Calculated properties

Q: What does PBEsol give for B4P2AsSb [Amm2]?
A: The mean atomic volume is 13.5 Å³ per atom.

Task: estimate the PET-MAD-S 1.6 (machine-learned potential) result for rubidium platinum selenide (Rb2PtSe2) [Immm].
Answer: mean atomic volume 29.6 Å³ per atom

Task: estimate the PET-OMat-S (machine-learned potential) result for intermetallic Ta2Mo [C2/m].
Answer: mean atomic volume 17.3 Å³ per atom

Task: estimate the PBEsol result for lithium rhodium silicide (LiRh2Si) [Immm].
Answer: mean atomic volume 11.7 Å³ per atom

Q: What does HSE06 give for ordered Mg0.5Cd0.5HOCl [P3m1]?
A: The mean atomic volume is 14.4 Å³ per atom.

Q: What does MACE-MPA-0 (machine-learned potential) give for magnesium silver indium selenide (MgAgInSe3) [Cm]?
A: The mean atomic volume is 28.4 Å³ per atom.

Task: estimate the PET-OMAD-S (machine-learned potential) result for potassium thallium indium bromide (K2Tl3InBr6) [C2] ((001) in-plane biaxial strain of +0.5%).
Answer: mean atomic volume 35.2 Å³ per atom

Task: estimate the rSCAN result for B3AlP3As [Amm2] (at 3 GPa).
Answer: mean atomic volume 14.0 Å³ per atom